{"formula": "Hf(NMe2)4 adsorbed on GaN(10-10), with one OH on each top Ga and one H on each top N", "case": "coverage 1.01 per nm², intact", "xc": "HSE06-D3//r2SCAN+rVV10", "remark": "not checked against measurements; at best metastable, as a reacted form is lower in r2SCAN+rVV10", "adsorption energy (negative if bound) [eV]": -1.48}
{"formula": "Zr(NEtMe)4 adsorbed on bare In0.5Ga0.5As(110)", "case": "molecular adsorbate, areal density 0.51 nm⁻²", "xc": "HSE06-D3//r2SCAN+rVV10", "remark": "the same calculation in r2SCAN+rVV10 missed its lab check; the alloy is an ordered stand-in", "adsorption energy (negative if bound) [eV]": -2.33}
{"formula": "AlCl3 adsorbate on the Al-terminated (100) surface of RuAl precovered with 2.5 C₂H₅C₅H₄ per nm²", "case": "periodic surface cell of 1.61 square nanometres", "xc": "r2SCAN+rVV10//rev-vdW-DF2", "remark": "the same calculation in rev-vdW-DF2 missed its lab check on clean surfaces; the search may have missed a lower arrangement of the layer", "adsorption energy (negative if bound) [eV]": -2.01}
{"formula": "N2O(ads) on PF3-precovered Mo(110) with a PF3 areal density of 3.6 × 10^14 cm⁻²", "case": "periodic surface cell of 1.12 square nanometres", "xc": "rev-vdW-DF2", "remark": "this method missed its lab check on clean surfaces; an adsorbed state may be short-lived; only a state on top of the layer, and a chemisorbed one may have been missed; it may split as it lands", "adsorption energy (negative if bound) [eV]": -0.13}
{"formula": "Ru(hfac)2(CO)2 adsorbed on Ru(0001) precovered with 5.0 O per nm²", "case": "1.59 nm² cell, hfac: hexafluoroacetylacetonate", "xc": "optB88-vdW//rev-vdW-DF2", "remark": "the same calculation in rev-vdW-DF2 missed its lab check on clean surfaces", "adsorption energy (negative if bound) [eV]": -2.35, "change in adsorption energy from the clean surface (positive if weaker) [eV]": 1.13}
{"formula": "adsorbed CF2 on bare Cu(110)", "case": "molecular adsorbate, areal density 0.93 nm⁻²", "xc": "r2SCAN+rVV10", "remark": "this method missed its lab check", "adsorption energy (negative if bound) [eV]": -2.03}
{"formula": "MoF6/hydroxylated m-HfO2(001), bridging OH density 7.6 nm⁻²", "case": "molecular adsorbate, areal density 0.95 nm⁻²", "xc": "r2SCAN+rVV10", "remark": "not checked against measurements; at best metastable, as a reacted form is lower in r2SCAN+rVV10", "adsorption energy (negative if bound) [eV]": -1.66}
{"formula": "Al(C2H5)3_ad on the mixed Al–Co termination of CoAl(110) already covered by Co adatoms at an areal density of 17.6 nm⁻²", "case": "periodic surface cell of 0.91 square nanometres", "xc": "rev-vdW-DF2", "remark": "this method missed its lab check on clean surfaces; an adsorbed state may be short-lived; it may split as it lands", "adsorption energy (negative if bound) [eV]": -2.03}
{"formula": "GaMe3 adsorbed on AlN(10-10), with one F on each top Al and one H on each top N", "case": "molecular adsorbate, areal density 1.08 nm⁻²", "xc": "ωB97M-V//r2SCAN+rVV10", "remark": "not checked against measurements", "adsorption energy (negative if bound) [eV]": -0.76}
{"formula": "Al(N(CH3)2)2I adsorbed on Al/Cu-terminated η2-CuAl(001) (axes b < c < a)", "xc": "optB88-vdW//rev-vdW-DF2", "remark": "the same calculation in rev-vdW-DF2 missed its lab check", "adsorption energy (negative if bound) [eV]": -3.44, "formation energy (against Al(s), CH4(g), NH3(g), HI(g) and H2(g)) [eV]": -1.45}
{"formula": "ZrCl4 on clean GaP(110)", "case": "molecular adsorbate, areal density 0.80 nm⁻²", "xc": "ωB97M-V//r2SCAN+rVV10", "remark": "the same calculation in r2SCAN+rVV10 missed its lab check", "adsorption energy (negative if bound) [eV]": -1.58}
{"formula": "NH3 adsorbed on O-precovered Ir(111) with 9.7 O atoms per nm²", "case": "periodic surface cell of 1.03 square nanometres", "xc": "r2SCAN+rVV10//rev-vdW-DF2", "remark": "the same calculation in rev-vdW-DF2 missed its lab check on clean surfaces; the layer rearranges into a higher form than its reference, and a lower one may exist; the search may have missed a lower arrangement of the layer", "adsorption energy (negative if bound) [eV]": -1.41, "change in adsorption energy from the clean surface (positive if weaker) [eV]": 0.06}
{"formula": "Ti(OiPr)4 adsorbed on fluorinated bixbyite In2O3(111), with 3.4 bridging F per nm²", "case": "coverage 0.56 per nm², intact", "xc": "ωB97M-V//r2SCAN+rVV10", "remark": "not checked against measurements; a bond of the surface opens", "adsorption energy (negative if bound) [eV]": -2.97}
{"formula": "NiCl2 adsorbed on Al-terminated Ni2Al3(10-11)", "xc": "rev-vdW-DF2", "remark": "this method missed its lab check", "adsorption energy (negative if bound) [eV]": -5.51, "formation energy (against Ni(s), HCl(g) and H2(g)) [eV]": -4.08}
{"formula": "N2H4(ads) on CH2CHCH2-precovered Rh(211) with a CH2CHCH2 areal density of 2.8 × 10^14 cm⁻²", "case": "periodic surface cell of 1.07 square nanometres", "xc": "r2SCAN+rVV10//rev-vdW-DF2", "remark": "the same calculation in rev-vdW-DF2 missed its lab check on clean surfaces; the slab's lower magnetic state isn't used", "adsorption energy (negative if bound) [eV]": -1.52, "change in adsorption energy from the clean surface (positive if weaker) [eV]": 0.45}
{"formula": "NiCl2 on Al/Ni-terminated NiAl(110) with 7.5 preadsorbed Cl atoms/nm²", "case": "periodic surface cell of 0.94 square nanometres", "xc": "r2SCAN+rVV10//rev-vdW-DF2", "remark": "the same calculation in rev-vdW-DF2 missed its lab check on clean surfaces; an adsorbed state may be short-lived", "adsorption energy (negative if bound) [eV]": -1.97, "change in adsorption energy from the clean surface (positive if weaker) [eV]": 0.79}